Computed values

GeCl₄(OH)₂²⁻ (aq) (octahedral, spin multiplicity 1) was studied in B3LYP-D4/C-PCM with 12 explicit outer waters (remark: a species often fell apart among outer waters), where its mean bond length from Ge to Cl equals 2.377 Å, its mean bond length from Ge to hydroxide equals 1.864 Å, its number of hydrogen bonds donated to the outer waters equals 1 and its number of hydrogen bonds accepted from the outer waters equals 8.